DFT results

scalar-relativistic ωB97M-V run on isolated system of one neutral boron atom and one neutral xenon atom, ΔE = E_pair − ΣE_atom, lowest electronic state identified (remark: not checked against measurements) finished: interaction energy at a separation of 0.45 Å = 814.0 eV, interaction energy at a separation of 0.5 Å = 616.7 eV, interaction energy at a separation of 0.6 Å = 363.2 eV, interaction energy at a separation of 0.7 Å = 224.5 eV, interaction energy at a separation of 0.8 Å = 146.1 eV, interaction energy at a separation of 0.9 Å = 98.88 eV
rev-vdW-DF2 run on ruthenocene on clean Al(111), molecular adsorption, coverage 0.91 nm⁻² (remark: the same calculation in r2SCAN+rVV10 missed its lab check) finished: energy of adsorption, negative when adsorption is favorable = -0.51 eV
HSE06 hybrid DFT run on 4H-SiC (P63mc), F on C's site next to interstitial N, 4H polytype, charge +1, spin 1/2, on the hexagonal site of C, about Cs symmetry, nucleus: Si with 4 C at 1.88 Å, 4.26 Å from the atom with the most spin (remark: a lower, rearranged state exists; the isotropic part lacks core polarization) finished: ²⁹Si principal hyperfine coupling constant (smallest in magnitude) = -8.23 MHz, ²⁹Si principal hyperfine coupling constant (intermediate in magnitude) = -8.75 MHz, ²⁹Si principal hyperfine coupling constant of largest magnitude = -20.4 MHz
optB88-vdW//rev-vdW-DF2 run on elementary step PH₂* + * → PH* + H* on Co(0001) (remark: the same calculation in rev-vdW-DF2 missed its lab check; the saddle is mainly another motion than the bond's breaking) finished: ETS − EIS, with the adsorbed reactant as initial state = 0.10 eV
r2SCAN meta-GGA run on V_Al on the Al-terminated D0_22 Al₃Nb(001) surface, bulk-truncated surface, most stable termination (remark: this method missed its lab check on pure metals' adatoms; uses lower magnetic states in which it wasn't relaxed; this ideal face wouldn't be stable in equilibrium) finished: migration energy Em = 0.42 eV
transition-state theory on r²SCAN-D4//ωB97M-V run on gas-phase reaction GaI3 + NH3 → GaI2(NH2) + HI (remark: not checked against measurements; the saddle lies below the separated products; the barrier from the reactants' complex may be much higher) finished: log10 k_eff (s⁻¹) per molecule at 100 Pa co-reactant pressure and 200 °C = -3.5, log10 k_eff (s⁻¹) per molecule at 100 Pa co-reactant pressure and 300 °C = -2.3, log10 k_eff (s⁻¹) per molecule at 100 Pa co-reactant pressure and 400 °C = -1.5
DFT (PBEsol) run on wurtzite Al0.67Sc0.33N with Zn on 18.8% of the cation sites and compensating vacancies on 6.25% of the N sites, stress-free, one quasi-random Al23Sc16Zn9N45 cell, uniform polarization reversal through the layered hexagonal structure (remark: not checked against measurements) finished: ΔEsw (switching barrier) = 28.3 meV per formula unit, energy difference between the reversed and initial states at fixed dopant positions = 2.7 meV per formula unit
PBE0-D3(BJ)//ωB97X-D3(BJ) run on gaseous GaEtCl2, name: dichloro(ethyl)gallium finished: IE_v = 10.31 eV
r²SCAN+rVV10 run on H₂–graphene adsorption complex (freestanding sheet), molecular adsorption, coverage 0.77 nm⁻² finished: Bader charge on the adsorbate (net, positive for electron loss) = 0.00 e, Φ(with adsorbate) − Φ(without adsorbate) = 0.00 eV
r²SCAN-D4//ωB97X-D3(BJ) run on reaction BeCl₂(g) + e⁻ → BeCl⁻(g) + Cl(g) (remark: not checked against measurements) finished: 0 K thermochemical limit for the reaction = 4.49 eV
r²SCAN+rVV10 run on LiF(100) slab, reaction Li* + F* + NMe3(g) → Li vacancy + LiF(NMe3)(g) at a top Li atom (originally bonded to 5 F), 1.18 nm² slab cell (remark: not checked against measurements) finished: energy change of the overall reaction per etched atom = 3.29 eV
transition-state theory on r²SCAN+rVV10 run on one Nb atom adsorbed on two epitaxial Nb monolayers constrained to the in-plane lattice of their W(110) substrate (remark: not checked against measurements; functionals disagree on its spin; the added element's arrangement is assumed; only a scale, as the barrier is under 3 kT) finished: per-path rate constant for hopping in the lowest-barrier direction at 400 °C = 1.1e+11 s⁻¹
r²SCAN+rVV10 run on amorphous Si₄₀C₄₄H₆₀ (SiC:H, [H] = 42 at.%), one CH4 molecule, at the bottleneck of one simulation cell, centered 1.1 Å from the nearest atom of the unperturbed glass, shortest guest–host contact H···H 1.73 Å (remark: not checked against measurements; the glass is a bond-switching model) finished: bottleneck energy of the easiest permeation path through the glass, relative to the permeant in vacuum = 2.74 eV, activation energy for diffusion, from the most stable site to the top of the easiest path through the glass = 2.35 eV, ZPE-corrected minus uncorrected permeation barrier = 0.16 eV
rev-vdW-DF2//r²SCAN+rVV10 run on clean (111) surface of bixbyite Y₂O₃, reaction Y* + TiCl4(g) → [1 Ti in Y's place, with 1 Cl adsorbed]* + YCl3(g) at a top Y atom (originally bonded to 5 O), 1.94 nm² slab cell (remark: not checked against measurements) finished: reaction energy for the conversion step = -1.34 eV
r²SCAN+rVV10 run on wurtzite GaN doped with 4.17% B on the cation sites, single-domain (0001) epitaxial film, -2% biaxial strain, alloy modeled by one Ga₄₆B₂N₄₈ SQS (remark: not checked against measurements) finished: e33 piezoelectric coefficient = 0.50 C m⁻², e31 piezoelectric coefficient = -0.61 C m⁻², e15 piezoelectric coefficient = -0.40 C m⁻², thin-film piezoelectric stress constant e31,f (clamped) = -0.74 C m⁻²
r²SCAN+rVV10 run on bare, unpassivated (100) TiN, N atom (bonded to 2 N, and to Ti of the surface) of intact adsorbed benzotriazole, adsorbate coverage of 0.86 per nm² finished: N-N bond length (min) = 1.34 Å, d_max(N–N) = 1.37 Å, adsorbate–substrate bond distance d(N–Ti) = 2.18 Å, height above the topmost non-hydrogen atom of the adsorbate-free surface = 2.0 Å
PBE0-D3(BJ)/SMD//B3LYP-D4 with no outer waters run on aqueous conversion of [Fe(C2H6O7P2)(OH)(H2O)3] (octahedral, sextet, ligand bound by 2 phosphoryl O, protonated at alcohol O and phosphoryl O ×2) to [Fe(C2H5O7P2)(H2O)4] (octahedral, sextet, ligand bound by 2 phosphoryl O, protonated at alcohol O and phosphoryl O), balanced by liquid water; ligand, in any protonation state: 1-hydroxyethane-1,1-diphosphonate (remark: not checked against measurements) finished: ΔG°(25 °C) = 8.1 kJ/mol
harmonic transition-state theory on optB88-vdW//rev-vdW-DF2 run on reaction Al(CH₃)₂* + RuCl₄* → Al(CH₃)₂Cl* + RuCl₃* on the Al-terminated RuAl(100) surface (remark: the same calculation in rev-vdW-DF2 missed its lab check on barriers) finished: log10 of the forward reaction rate per site in s⁻¹ at unit coverages and 200 °C = 11.6, log10 of the forward reaction rate per site in s⁻¹ at unit coverages and 300 °C = 11.7, log10 of the forward reaction rate per site in s⁻¹ at unit coverages and 400 °C = 11.9
DD-PBE0 on HSE06 geometries run on 2H-aluminum nitride, B_Al-Vac_Al complex, charge state 0, total spin 3/2, approximate point group C1 finished: combined contribution of all aluminum atoms to the net spin magnetisation = 0.02 electrons, combined contribution of all boron atoms to the net spin magnetisation = -0.01 electrons, combined contribution of all nitrogen atoms to the net spin magnetisation = 3.00 electrons
scalar-relativistic r²SCAN run on isolated system of one neutral hydrogen atom and one neutral silicon atom, lowest-energy electronic state found finished: HOMO eigenvalue at an interatomic distance of 1.2 Å = -4.78 eV
rev-vdW-DF2 run on CH₃CH(CH₂)OH* on Ru(0001) finished: d(C_ads–Ru_surf), shortest = 2.18 Å, d(H_ads–Ru_surf), shortest = 1.97 Å, d(O_ads–Ru_surf), shortest = 2.20 Å, C–H bond length in the adsorbate = 1.16 Å, C-C bond length of the adsorbed species = 1.52 Å, C–O bond length in the adsorbate = 1.47 Å
TASK on r²SCAN+rVV10 geometries run on (001)-oriented polar orthorhombic Hf₀.₅Zr₀.₅O₂ (space group Pca2_1) between short-circuited titanium-terminated TiN(111) electrodes, 8 cation planes thick, ordered alloy, rock-salt TiN strained to fit the film, abrupt single-domain model, polarization counted from cubic fluorite, with 1/2 F added for each outermost cation at its top interface (remark: not checked against measurements; sensitive to spin; such voltages were far off in lab checks, mostly with the wrong sign) finished: built-in potential difference at zero D field (electron SBH, top minus bottom) = -0.07 V
r2SCAN meta-GGA run on Σ29 (730)[001] symmetric tilt grain boundary in fcc Ir finished: minimum Ir–Ir separation = 2.37 Å
RPBE on r²SCAN geometries run on ZrN (Fm-3m), Co migration by the vacancy mechanism, on Zr's site, paired with a vacancy of Zr, rich limits set by the pure elements or spontaneous vacancies, ignoring other compounds (remark: the same calculation in r2SCAN missed its lab check; diffusion in real samples may be far faster) finished: activation energy of diffusion with equilibrium vacancies, Zr-rich = 4.38 eV, activation energy of diffusion with equilibrium vacancies, N-rich = 2.41 eV
RPBE on rescaled PBEsol geometries run on CoSi₂ (cobalt disilicide), open step along [11-2] on the (111) surface, CaF2 type, unreconstructed, intact Si-Co-Si terrace layer, step height 1 layer, vicinal plane (375), terrace width 9.4 Å, 3rd lowest-energy edge (PBEsol, midpoint μ), min. CN = 4 at Co, ΔN_Si = −1 per period vs. bulk + terraces (remark: such dipoles came out smaller than the few measured ones) finished: electric dipole moment of one repeat length of step (positive for work function change ΔΦ < 0) = 0.802 D
HSE06 (partly with r²SCAN force constants) + T-matrix and Boltzmann transport run on diamond cubic Si (Fd-3m), Ta on Si's site, neutral, 1 unpaired electron (remark: the same calculation in r2SCAN missed its lab check; leaves out scattering by the defect's spin or reorientation; rough, as its electronic state depends on the k-points) finished: κ_lat(300 K) at a defect concentration of 1×10¹⁷ cm⁻³ = 171 W/(m K), lattice component of the thermal conductivity at 300 K with 1 × 10¹⁸ defects per cm³ = 157 W/(m K), phonon thermal conductivity at 300 K and a defect density of 1 × 10¹⁹ cm⁻³ = 116 W/(m K), κph (T = 300 K, N_def = 1 × 10²⁰ cm⁻³) = 52.6 W/(m K)
optB86b-vdW on r²SCAN geometries run on orthorhombic TiSi₂ (titanium disilicide) (#70), Pdᵢ migration, lattice parameters a < b < c (remark: not checked against measurements) finished: activation energy for migration in three dimensions = 0.91 eV, E_sol of Pd at the highest saddle point (μ_Pd = E_bulk) = 2.90 eV
DD-PBE0 on HSE06 geometries run on hexagonal germanium dioxide, Vac_O-Hᵢ complex, charge 0, spin 1/2, about C1 symmetry, nucleus: O with 2 Ge at 1.73 to 1.78 Å, 3.97 Å from the atom with the most spin (remark: this charge is never the stable one) finished: Fermi contact hyperfine coupling a_iso of ¹⁷O = -64.0 MHz, axial component of the ¹⁷O hyperfine tensor, (A∥ − A_iso)/2 = -10.4 MHz, ¹⁷O quadrupolar coupling constant CQ = -6.98 MHz, Voronoi spin population of the atom = 0.061 electrons
HSE06 on r²SCAN geometries run on amorphous oxide with a metal composition of In:Ga:Zn = 2:2:1, H atom (neighbours Zn at 1.64 Å (which has 3 O), In at 1.93 Å (5 O); nearest O at 2.63 and 2.75 Å) at interstitial H (charge -1; as H on metal; nearest metals Zn at 1.6 Å, In at 1.9 Å, In at 3.0 Å, Zn at 3.3 Å and Zn at 3.3 Å) (remark: such values missed their lab check, which had only other elements; a learned potential made the glass; usually not the lowest form at this charge; includes a lasting rearrangement of the glass) finished: nuclear quadrupole coupling constant C_Q of ²H = 0.058 MHz, electric-field-gradient (EFG) asymmetry η = 0.42
HSE06 hybrid DFT run on interstitial O in a non-crystalline In-Ga-Zn mixed oxide (In:Ga:Zn = 2:1:1 by moles of metal), site with a peroxide configuration at q = 0, O–Ga = 2.09 Å and O–In = 2.29 Å on one O, O–In = 2.18 and 2.19 Å on the other (remark: a learned potential made the glass; not checked against measurements, and a related check on crystals missed; a single hole may be bound too weakly; one site in one model) finished: correlation energy U including structural relaxation = -0.56 eV
optB88-vdW//rev-vdW-DF2 run on MoCp(CO)2(NO) adsorbed on Mo(110) precovered with 4.6 H per nm², slab cell with a surface area of 1.75 nm² (remark: the same calculation in rev-vdW-DF2 missed its lab check on clean surfaces; an adsorbed state may be short-lived; it may split as it lands) finished: adsorption energy penalty vs. the clean surface (positive = weaker binding) = 0.07 eV
rev-vdW-DF2 run on dissociation of adsorbed SiI₃ into SiI₂* and I* on Si-terminated t-WSi₂(112) (tetragonal) finished: breaking I-Si bond distance at the TS = 3.18 Å, imaginary frequency of the transition state (magnitude, rigid slab) = 84 1/cm, Bader charge on the adsorbate in the transition state (net) = -0.48 e, zero-point energy contribution to the forward activation barrier = -0.03 eV